Calculated properties

* MoP2H in R-3m: r2SCAN+rVV10 formation energy -0.36 eV per atom
* orthorhombic NaMg2F5 in Cmmm, no. 65: DFT (r2SCAN) formation energy -3.56 eV per atom
* Zr2Pd2InSb in I-42d: vdW-DF3-opt2 formation energy -0.73 eV per atom
* rhombohedral Pd2Cu2Cd3Sn in R-3m, no. 166: r2SCAN+rVV10 formation energy -0.23 eV per atom
* YBe2Al2 in P4/nmm: DFT (r2SCAN) formation energy -0.23 eV per atom
* monoclinic RbB2F7 in P21, no. 4: r2SCAN+rVV10 formation energy -3.17 eV per atom
* rhombohedral CsAgTa2O6 in R3m, no. 160: DFT (r2SCAN) formation energy -2.40 eV per atom
* Bi2O2(TeO3) in Aem2: r2SCAN+rVV10 formation energy -1.33 eV per atom
* RuPd2Al3 in P-3m1: DFT (r2SCAN) formation energy -0.84 eV per atom
* ilmenite-type TiSnO3: DFT (r2SCAN) formation energy -2.55 eV per atom
* cubic silver antimony sulfide in Fd-3m, no. 227: r2SCAN+rVV10 formation energy -0.21 eV per atom; vs experiment: AgSbS2 (phase not stated): formation enthalpy = -103 kJ/mol (298 K, EMF)
* rhombohedral Ba3Sn6As4S15 in R3m, no. 160: r2SCAN+rVV10 formation energy -0.81 eV per atom
* orthorhombic antimony trifluoride in Pnma, no. 62: r2SCAN+D3 formation energy -2.49 eV per atom; vs experiment: SbF3 (Ama2): formation enthalpy = -217.2 kcal/mol (298 K)
* tetragonal Na5CaRh2Ge2 in P4mm, no. 99: DFT (r2SCAN) formation energy -0.38 eV per atom
* hexagonal SrCd2 in P63/mmc, no. 194: DFT (r2SCAN) formation energy -0.35 eV per atom
* rhombohedral KHfSe2 in R-3m, no. 166: DFT (r2SCAN) formation energy -1.48 eV per atom
* orthorhombic Na2GeS3 in Pnma, no. 62: DFT (r2SCAN) formation energy -0.94 eV per atom
* SrCoSi in P4/nmm: r2SCAN+rVV10 formation energy -0.42 eV per atom
* tetragonal Tl2InTe2Se2 in P-4m2, no. 115: r2SCAN+rVV10 formation energy -0.41 eV per atom
* rhombohedral Ni2MnGeO6 in R3, no. 146: r2SCAN+U formation energy -1.66 eV per atom
* BaHg2O2 in C2/m: DFT (r2SCAN) formation energy -1.38 eV per atom
* trigonal MnPtI6 in P312, no. 149: r2SCAN+U formation energy -0.44 eV per atom
* rhombohedral CsNa2Au3Bi2 in R-3m, no. 166: r2SCAN+rVV10 formation energy -0.36 eV per atom
* monoclinic ScZr2O5Br in P21/m, no. 11: HSE06+D3 formation energy -3.40 eV per atom
* TlSnVO4 in R3m: r2SCAN+rVV10 formation energy -1.88 eV per atom
* tetragonal MgBe4S5 in I-4, no. 82: DFT (r2SCAN) formation energy -1.26 eV per atom
* LaBi2O4I in P4/mmm: r2SCAN+D4 formation energy -2.10 eV per atom
* TaSbO4 in C2/c: hybrid DFT (HSE06) formation energy -2.27 eV per atom
* orthorhombic beryllium metaphosphate in Aea2, no. 41: r2SCAN+rVV10 formation energy -2.50 eV per atom
* triclinic In7Ta4F24 in P-1, no. 2: DFT (r2SCAN) formation energy -2.83 eV per atom
* wurtzite lanthanum nitride in P63mc, no. 186: DFT (r2SCAN) formation energy -1.50 eV per atom; vs experiment: LaN (rock-salt, Fm-3m): formation enthalpy = -303.34 kJ/mol (298 K)
* ScTaN2 in R-3m: DFT (r2SCAN) formation energy -1.72 eV per atom